Compound, Space group, System, Method, Remark, Result, measured
BaPbTi2O6, Pmm2, +1.5% shear strain between [001] and [010], GGA-PBEsol, -, average nearest-neighbour interatomic distance 2.037 Å; minimum first-shell coordination distance d_min of Pb 2.515 Å; maximum first-shell Pb–neighbour separation r_max 2.832 Å, -
CuBiSe2, Pmmn, -, PBE+D3, doubtful: it includes the strain energy of another functional's geometry, heat of formation -0.2 eV per atom, "CuBiSe2 (phase not stated): formation enthalpy = -105.9 kJ/mol (298 K, EMF)"